Ba2Ni2Sn2N (C2/m) by DFT-r2SCAN => electric field gradient Vzz at Ba 7.01 ×10²¹ V/m², ηQ(Ba) 0.14, abs(CQ) for Ba 40.0 MHz, max. NQR freq. (Ba) 20.1 MHz, electric field gradient Vzz at Ni -2.68 ×10²¹ V/m², ηQ(Ni) 0.92
SrIrPdGa2 (P4/nmm) by DFT-r2SCAN => electric field gradient Vzz at Sr 2.13 ×10²¹ V/m², ηQ(Sr) 0.00, abs(CQ) for Sr 15.7 MHz, max. NQR freq. (Sr) 2.62 MHz, electric field gradient Vzz at Pd 7.78 ×10²¹ V/m², ηQ(Pd) 0.00